Calculated properties

According to PBEsol, Ba2AlPaO6 [#225] has a root-mean-square radius of the self-trapped electron of 1.2 Å and a largest move of an atom round the self-trapped electron of 0.06 Å.